DFT results

- SrMnGa2O6 [#14]: r2SCAN+U atomic volume 11.0 Å3/atom
- WMo2N3 [#193]: r²SCAN atomic volume 10.0 Å3/atom